Simulation summary

Ge/Co(0001) (single adatom) by transition-state theory on RPBE (remark: the same calculation in r2SCAN+rVV10 missed its lab check on barriers; only a scale, as the barrier is under 3 kT) → hopping rate per path in the easiest direction at 25 °C 5.7e+11 s⁻¹, hopping rate per path in the easiest direction at 100 °C 6.5e+11 s⁻¹, hopping rate per path in the easiest direction at 250 °C 7.5e+11 s⁻¹, hopping rate per path in the easiest direction at 400 °C 8.1e+11 s⁻¹